We ran DFT-r2SCAN on CsKPdH2 (I4mm) and found that its conduction-band effective mass parallel to the ab plane is 0.38 mₑ and its electron m* (∥ c) is 0.63 mₑ.
We ran DFT-r2SCAN on the 155Gd Mössbauer parameters of Gd2Co2Br (P-6m2, #187) and found that its Gd isomer shift relative to the SmPd3 source is 0.23 mm/s, its Gd quadrupole coupling constant is 0.75 mm/s, its principal EFG component V_zz at the Gd site is 1.71 ×10²¹ V/m² and its (V_xx − V_yy)/V_zz at the Gd site is 0.00.